Crystal; Space group; Functional; Result
ErCmS₃; Cmcm; r²SCAN; sizes of spin moments without 4f moments (with spin-orbit coupling, Cm) 6.51 μB
PaTm₂Tl₂S₆; C2/m; r2SCAN+rVV10; "magnitude of the Pa spin magnetic moment with spin-orbit coupling, excluding 4f moments 0.87 μ_B; total spin magnetization (SOC included, 4f moments excluded) 0.95 μB per formula unit"
Tl3Tm3PaS8; R-3m; r2SCAN+rVV10; magnitude of the Pa spin magnetic moment with spin-orbit coupling, excluding 4f moments 0.85 μ_B
Cs2Nd2PaSe6; C2/m; r2SCAN+rVV10; "magnitude of the Pa spin magnetic moment with spin-orbit coupling, excluding 4f moments 0.93 μ_B; total spin magnetization (SOC included, 4f moments excluded) 0.95 μB per formula unit"
Os₂Nd₃O₁₀; C2/m; r²SCAN; magnitude of the Os spin magnetic moment with spin-orbit coupling, excluding 4f moments 0.50 μ_B
DyScSb; P4/nmm; r2SCAN+rVV10; "magnitude of the Sc spin magnetic moment with spin-orbit coupling, excluding 4f moments 0.29 μ_B; total spin magnetization (SOC included, 4f moments excluded) 0.38 μB per formula unit"
NpPr₃K₄S₈; R-3m; r2SCAN+rVV10; "magnitude of the Np spin magnetic moment with spin-orbit coupling, excluding 4f moments 3.54 μ_B; total spin magnetization (SOC included, 4f moments excluded) 3.87 μB per formula unit"
Rb3Dy3NpS8; R-3m; r2SCAN+rVV10; magnitude of the Np spin magnetic moment with spin-orbit coupling, excluding 4f moments 2.81 μ_B
Cs2Pr2PaSe6; C2/m; r2SCAN+rVV10; "magnitude of the Pa spin magnetic moment with spin-orbit coupling, excluding 4f moments 0.93 μ_B; total spin magnetization (SOC included, 4f moments excluded) 0.95 μB per formula unit"
PaDy₂K₂S₆; C2/m; r2SCAN+rVV10; "magnitude of the Pa spin magnetic moment with spin-orbit coupling, excluding 4f moments 0.87 μ_B; total spin magnetization (SOC included, 4f moments excluded) 0.95 μB per formula unit"
FeHoTeO₆; P-31c; r2SCAN+U; magnitude of the Fe spin magnetic moment with spin-orbit coupling, excluding 4f moments 4.06 μ_B
UNd₂K₂S₆; C2/m; r2SCAN+rVV10; magnitude of the U spin magnetic moment with spin-orbit coupling, excluding 4f moments 1.80 μ_B
double perovskite OsNd₂LiO₆; -; r²SCAN; magnitude of the Os spin magnetic moment with spin-orbit coupling, excluding 4f moments 1.31 μ_B
Zn₂PuNdSb₂O₂; P4mm; r²SCAN; magnitude of the Pu spin magnetic moment with spin-orbit coupling, excluding 4f moments 4.24 μ_B
CrDyTeO₆; P-31c; r2SCAN+U; magnitude of the Cr spin magnetic moment with spin-orbit coupling, excluding 4f moments 2.43 μ_B
NpTb₃Rb₃S₈; R-3m; r2SCAN+rVV10; magnitude of the Np spin magnetic moment with spin-orbit coupling, excluding 4f moments 2.81 μ_B
CrHoTeO₆; P-31c; r2SCAN+U; magnitude of the Cr spin magnetic moment with spin-orbit coupling, excluding 4f moments 2.43 μ_B
UHo₂Tl₂Se₆; C2/m; r2SCAN+rVV10; magnitude of the U spin magnetic moment with spin-orbit coupling, excluding 4f moments 1.89 μ_B
PtCu₂Er₂Ba₃O₁₀; C2/m; r²SCAN; magnitude of the Cu spin magnetic moment with spin-orbit coupling, excluding 4f moments 0.61 μ_B